Simulation summary

the gas-phase reaction Hf(CH3O)3Cp + HOSiH2OSiH2OH → Hf(OSiH2OSiH2OH)(CH3O)3 + CpH (second reactant: a molecular model of a pair of neighbouring silanols; surface modeled: silica) was studied in PBE0-D3(BJ)//ωB97X-D3(BJ) (remark: not checked against measurements; a proton relay through the neighboring OH wasn't searched, and can be far lower; another of the model's groups binds in the highest saddle, which may lie too low), where its enthalpy barrier at 298 K with respect to the free reactants on the singlet potential energy surface equals -12.4 kJ/mol.

the reaction of MoOCl₄ with CH₃OH to form MoO(CH₃O)Cl₃ and HCl in the gas phase was studied in PBE0-D3(BJ)//ωB97X-D3(BJ) (remark: the same calculation in ωB97M-V missed its lab check on activation energies), where its enthalpy barrier at 298 K with respect to the free reactants on the singlet potential energy surface equals -0.3 kJ/mol.

Within CCSD(T)//PBE0-D3(BJ), the gas-phase reaction SiF(CH3)3 → Si(CH2)(CH3)2 + HF (remark: the same calculation in ωB97M-V missed its lab check on main-group barriers; the saddle lies below the separated products) is found to have an activation enthalpy at 298 K (one step) of 347.0 kJ/mol.

Within PBE0-D3(BJ), the gas-phase reaction SiH3(NHiPr) → SiH3(NH2) + propene (remark: not checked against measurements) is found to have an enthalpy of activation at 298 K (one step) of 289.8 kJ/mol and an activation entropy ΔS‡ at T = 298 K and p = 1 bar for a single step of -2 J/(mol K).

the ligand redistribution WCl₆(g) + Al(C₂H₅)₃(g) → W(C₂H₅)Cl₅(g) + Al(C₂H₅)₂Cl(g) was studied in PBE0-D3(BJ)//ωB97X-D3(BJ) (remark: not checked against measurements), where its enthalpy barrier at 298 K with respect to the free reactants on the singlet potential energy surface equals 49.6 kJ/mol.

Within CCSD(T)//PBE0-D3(BJ), the gas-phase reaction Ca(OEt)2 → CaH(OEt) + MeCHO (remark: not checked against measurements; the saddle lies below the separated products) is found to have an enthalpy of activation at 298 K (one step) of 148.6 kJ/mol.

Within ωB97M-V//PBE0-D3(BJ), the gas-phase reaction Ti(OtBu)4 + H2O → Ti(OH)(OtBu)3 + tBuOH (remark: not checked against measurements; the barrier from the reactants' complex may be much higher) is found to have a HTS − ΣH(separated reactants) at 298 K, one step of 21.6 kJ/mol, a ΔG‡ (298 K, 1 bar), one step, relative to separated reactants of 74 kJ/mol, a ΔG‡ (500 K, 1 bar), one step, relative to separated reactants of 110 kJ/mol and a ΔG‡ (700 K, 1 bar), one step, relative to separated reactants of 144 kJ/mol.

Within PBE0-D3(BJ), the gas-phase reaction Al(N(CH3)2)(C2H5)2 → AlH(N(CH3)2)(C2H5) + C2H4 (remark: the same calculation in ωB97M-V missed its lab check on main-group barriers) is found to have an activation enthalpy at 298 K (one step) of 152.5 kJ/mol and a one-step entropy of activation (298 K, 1 bar) of -9 J/(mol K).

Within PBE0-D3(BJ), the gas-phase reaction Ti(NHEt)(NMe2)3 → TiH(NMe2)3 + HN=CHMe (remark: not checked against measurements; the saddle lies below the separated products) is found to have an enthalpy of activation at 298 K (one step) of 184.0 kJ/mol and an activation entropy ΔS‡ at T = 298 K and p = 1 bar for a single step of -24 J/(mol K).

Within PBE0-D3(BJ), the gas-phase reaction IrCl(PF3)2 + H2 → IrH(PF3)2 + HCl (remark: not checked against measurements; the saddle lies below the separated products; oxidative addition wasn't searched) is found to have a HTS − ΣH(separated reactants) at 298 K, one step of 31.5 kJ/mol and a single-step activation entropy from isolated reactants at T = 298 K, p = 1 bar of -106 J/(mol K).

the gas-phase reaction GeH3(NEtMe) → GeH3(NHMe) + C2H4 was studied in ωB97M(2)//PBE0-D3(BJ) (remark: not checked against measurements), where its enthalpy of activation at 298 K (one step) equals 269.5 kJ/mol.

the gas-phase reaction Al(EtCp)(CH3)2 → AlH(CH3)2 + cyclo[C(CHCH3)CHCHCHCH] was studied in PBE0-D3(BJ) (remark: the same calculation in ωB97M-V missed its lab check on main-group barriers; the saddle lies below the separated products; a bond opens before this saddle, over an unknown barrier), where its activation enthalpy at 298 K (one step) equals 163.3 kJ/mol and its one-step entropy of activation (298 K, 1 bar) equals -12 J/(mol K).

the gas-phase reaction SiHMe(OEt)2 + HF → SiMeF(OEt)2 + H2 was studied in PBE0-D3(BJ) (remark: not checked against measurements; the barrier from the reactants' complex may be much higher), where its HTS − ΣH(separated reactants) at 298 K, one step equals 90.6 kJ/mol and its single-step activation entropy from isolated reactants at T = 298 K, p = 1 bar equals -153 J/(mol K).

the gas-phase reaction Bi(NHMe)3 → BiH(NHMe)2 + HN=CH2 was studied in ωB97M-V//PBE0-D3(BJ) (remark: not checked against measurements), where its enthalpy of activation at 298 K (one step) equals 186.1 kJ/mol, its activation Gibbs energy ΔG‡ at 298 K and 1 bar for a single step equals 186 kJ/mol, its activation Gibbs energy ΔG‡ at 500 K and 1 bar for a single step equals 187 kJ/mol and its activation Gibbs energy ΔG‡ at 700 K and 1 bar for a single step equals 188 kJ/mol.

Within ωB97M(2)//PBE0-D3(BJ), the gas-phase reaction SiH2Cl2 → SiCl2 + H2 (remark: the same calculation in ωB97M-V missed its lab check) is found to have an enthalpy of activation at 298 K (one step) of 317.5 kJ/mol.

the gas-phase reaction SiH(NMe2)3 + HF → SiHF(NMe2)2 + HNMe2 was studied in ωB97M(2)//PBE0-D3(BJ) (remark: not checked against measurements; the barrier from the reactants' complex may be much higher), where its HTS − ΣH(separated reactants) at 298 K, one step equals 4.0 kJ/mol.

Within ωB97M-V//PBE0-D3(BJ), the gas-phase reaction VO(NMe2)3 → V(O)H(NMe2)2 + MeN=CH2 (remark: not checked against measurements) is found to have an enthalpy of activation at 298 K (one step) of 209.3 kJ/mol, an activation Gibbs energy ΔG‡ at 298 K and 1 bar for a single step of 209 kJ/mol, an activation Gibbs energy ΔG‡ at 500 K and 1 bar for a single step of 208 kJ/mol and an activation Gibbs energy ΔG‡ at 700 K and 1 bar for a single step of 208 kJ/mol.

gas-phase abstraction from SiH₂Cl₂ by CH₃ to form SiH₂Cl and CH₃Cl was studied in ωB97M-V//ωB97X-D3(BJ) (remark: this method missed its lab check on activation energies), where its activation enthalpy at 298 K relative to the separated reactants on the doublet surface equals 141.5 kJ/mol.

Within ωB97M(2)//PBE0-D3(BJ), the gas-phase reaction Ge(vinyl)4 → GeH(vinyl)3 + C2H2 (remark: not checked against measurements; a lower saddle may have been missed) is found to have an enthalpy of activation at 298 K (one step) of 370.0 kJ/mol.

the gas-phase reaction CH3CH(CH3)CHC(CH3)CH3 → Hdmpd + H2 (Hdmpd: 2,4-dimethyl-1,3-pentadiene) was studied in ωB97M-V//PBE0-D3(BJ) (remark: this method missed its lab check on main-group barriers), where its activation enthalpy at 298 K (one step) equals 274.0 kJ/mol.

Within r2SCAN-D4//PBE0-D3(BJ), the gas-phase reaction RuBr3 + NH3 → RuBr2(NH2) + HBr (remark: not checked against measurements; the saddle lies below the separated products; the products need a change of spin; the barrier from the reactants' complex may be much higher) is found to have a HTS − ΣH(separated reactants) at 298 K, one step of 59.9 kJ/mol.

Within ωB97M(2)//PBE0-D3(BJ), the gas-phase reaction GeCl3(OEt) → GeHCl3 + MeCHO (remark: not checked against measurements) is found to have an enthalpy of activation at 298 K (one step) of 283.2 kJ/mol.

Within rev-vdW-DF2//PBE0-D3(BJ), the gas-phase reaction SiCl3CH2CHCH2 → CH2CHCH2Cl + SiCl2 (remark: the same calculation in ωB97M-V missed its lab check on main-group barriers; the saddle lies below the separated products) is found to have an activation enthalpy at 298 K (one step) of 276.2 kJ/mol.

the gas-phase reaction TiCp(NMe2)3 + HF → TiCpF(NMe2)2 + HNMe2 was studied in PBE0-D3(BJ) (remark: not checked against measurements; the reactants first form a complex; the barrier from the reactants' complex may be much higher), where its HTS − ΣH(separated reactants) at 298 K, one step equals -33.6 kJ/mol and its single-step activation entropy from isolated reactants at T = 298 K, p = 1 bar equals -171 J/(mol K).

Within PW6B95-D3(BJ)//ωB97X-D3(BJ), the gas-phase silylation SiH(N(CH3)2)3 + SiH4 → CH3N(CH3)Si(N(CH3)2)(SiH3)N(CH3)CH3 + H2 (remark: not checked against measurements) is found to have an enthalpy barrier at 298 K with respect to the free reactants on the singlet potential energy surface of 263.0 kJ/mol.

Within CCSD(T)//PBE0-D3(BJ), the gas-phase reaction RuCp2 + HF → RuCpF + CpH (remark: not checked against measurements; the saddle lies below the separated products; the barrier from the reactants' complex may be much higher) is found to have a HTS − ΣH(separated reactants) at 298 K, one step of 195.6 kJ/mol.

Within PBE0-D3(BJ)//ωB97X-D3(BJ), the abstraction MoO₂F₂(g) + H(g) → MoO₂F(g) + HF(g) (remark: the same calculation in ωB97M-V missed its lab check on activation energies) is found to have an activation enthalpy at 298 K relative to the separated reactants on the doublet surface of 50.1 kJ/mol.

Within PBE0-D3(BJ)//ωB97X-D3(BJ), the gas-phase silylation Ru(acac)2(CO)2 + SiH4 → Ru(SiH3)(acac)(CO)2 + Hacac (Hacac: acetylacetone (enol), acac: acetylacetonate) (remark: not checked against measurements; part of the path wasn't followed, so the barrier may be higher) is found to have an enthalpy barrier at 298 K with respect to the free reactants on the singlet potential energy surface of 75.4 kJ/mol.

the gas-phase reaction SnH3(NiPr2) → SnH3(NHiPr) + propene was studied in PBE0-D3(BJ) (remark: not checked against measurements), where its enthalpy of activation at 298 K (one step) equals 246.7 kJ/mol and its activation entropy ΔS‡ at T = 298 K and p = 1 bar for a single step equals -1 J/(mol K).

Within CCSD(T)//ωB97X-D3(BJ), the gas-phase insertion MoO2Cl2 + SiF2 → MoO2(SiClF2)Cl (remark: the same calculation in ωB97M-V missed its lab check on activation energies; a lower saddle may exist; its basis overbinds saddles with such heavy atoms, so the barrier is probably too low) is found to have an enthalpy barrier at 298 K with respect to the free reactants on the singlet potential energy surface of 2.8 kJ/mol.

the gas-phase reaction AsH2(OiPr) → AsH + iPrOH was studied in ωB97M-V//PBE0-D3(BJ) (remark: not checked against measurements; the products need a change of spin), where its enthalpy of activation at 298 K (one step) equals 208.4 kJ/mol, its activation Gibbs energy ΔG‡ at 298 K and 1 bar for a single step equals 208 kJ/mol, its activation Gibbs energy ΔG‡ at 500 K and 1 bar for a single step equals 208 kJ/mol and its activation Gibbs energy ΔG‡ at 700 K and 1 bar for a single step equals 208 kJ/mol.

the gas-phase abstraction Ga(CH3)3 + CH3 → Ga(CH2)(CH3)2 + CH4 was studied in r2SCAN-D4//ωB97X-D3(BJ) (remark: the same calculation in ωB97M-V missed its lab check on activation energies), where its activation enthalpy at 298 K relative to the separated reactants on the doublet surface equals 32.5 kJ/mol.